Simulation summary

YHf2Pd9 (P4/mmm, tetragonal) / r2SCAN / mean net atomic charge of Y from Bader analysis: 1.72 e / mean net atomic charge of Hf from Bader analysis: 1.84 e / mean net atomic charge of Pd from Bader analysis: -0.60 e
C6H5AgN2S (P212121, orthorhombic) / r²SCAN+rVV10 / volume per atom: 12.2 Å³/atom
Cs2RbH3 (P-3m1) / r²SCAN+rVV10 / electron band mass: 0.49 m_e
Hf3NiP2 (Pnma) / r2SCAN / DOS(EF): 0.44 per eV per atom
Sc2Ir2Ga3 (C2/m) / r2SCAN / DOS at the Fermi level (SOC included): 0.44 per eV per atom
Rb3Li3As2 (R-3m, rhombohedral) / r²SCAN+rVV10 / E(VB) − E(VB−1): 0.00 eV
Na2Ni3Cl8 (R-3m, rhombohedral) / r²SCAN+U / Néel temperature: 12 K / mean-field transition temperature TMF: 38 K / Curie–Weiss temperature: 36 K / energy span of the magnon dispersion: 19 meV
V3Fe3C (Fd-3m, cubic) / r2SCAN / bulk modulus: 193 GPa